Simulation summary

alpha-Ga4GeO8 by r²SCAN shifted to the HSE06 gap => index of refraction for 589 nm light polarized perpendicular to the bc-plane 1.84, refractive index at 589 nm for light polarized along c 1.85, refractive index nb at 589 nm 1.88
Rb2CeBr4Cl2 (space group C2/m) by r²SCAN+rVV10 shifted to the HSE06 gap => refractive index at 589 nm at 41° to the c axis 1.91, refractive index at 589 nm for light polarized at 36° to a 1.98, refractive index nb at 589 nm 2.03
Ca2AgP (space group P2_1/m, No. 11) by r²SCAN shifted to the HSE06 gap => n (λ = 589 nm, E nearly ⊥ bc) 2.74, refractive index at 589 nm at 3° to the c axis 2.79, refractive index nb at 589 nm 4.49
Na4PaU3N8 (space group R-3m, No. 166) by r²SCAN shifted to the HSE06 gap => refractive index perpendicular to the c axis at 589 nm 2.63, refractive index at 589 nm for light polarized along c 2.17
HgCd2Te3 (space group Cc, No. 9) by r²SCAN+rVV10 shifted to the HSE06 gap => refractive index at 589 nm for light polarized at 9° to a 3.25, refractive index nb at 589 nm 3.25, n (λ = 589 nm, E nearly ⊥ ab) 3.29
TiTe5 (space group Cm, No. 8) by r²SCAN shifted to the HSE06 gap + spin-orbit coupling => refractive index at 589 nm for light polarized at 3° to a 3.72, refractive index nb at 589 nm 3.49, n (λ = 589 nm, E nearly ⊥ ab) 3.79
SmTbO2Te (space group I4mm, No. 107) by r²SCAN shifted to the HSE06 gap => refractive index perpendicular to the c axis at 589 nm 2.79, refractive index at 589 nm for light polarized along c 2.46
Cs2MnSiSe4 (space group Fddd, No. 70) by r²SCAN+rVV10 shifted to the HSE06 gap => refractive index n along [100] at λ = 589 nm 2.22, refractive index nb at 589 nm 2.09, refractive index at 589 nm for light polarized along c 2.09